When LaScSi2H2 (Amm2) is calculated with r2SCAN, the heat of formation is -0.67 eV per atom.

When ZrZnGa2 (P4/mmm) is calculated with PBEsol, the heat of formation is -0.54 eV per atom.

When KMg2InCl6 (P21/m) is calculated with HSE06+D3, the heat of formation is -1.92 eV per atom.

When Pb2BrCl3 (P-4m2) is calculated with r2SCAN, the heat of formation is -1.29 eV per atom.

We ran rev-vdW-DF2 on Sr2Bi2ICl (P21/m) and found that its heat of formation is -1.42 eV per atom.

When orthorhombic Ca3AsN is calculated with r2SCAN+rVV10, the heat of formation is -1.23 eV per atom.

When KCO3 (P21/c) is calculated with r2SCAN, the heat of formation is -1.53 eV per atom.

When CsMnCrBr6 (R3) is calculated with r2SCAN+U+rVV10, the heat of formation is -1.20 eV per atom.